First-principles data

According to HSE06 (partly with r2SCAN force constants) + T-matrix and Boltzmann transport, Bi on C's site in 3C-SiC (F-43m) (charge +1, no free-carrier scattering, 1e20 defects/cm³) (remark: the same calculation in r2SCAN missed its lab check on dopants that give free carriers; the defect's scattering is probably a little low) has a reduction of the lattice thermal conductivity at 300 K of 72 % and an added thermal resistivity at 300 K of 4.7 m K/kW.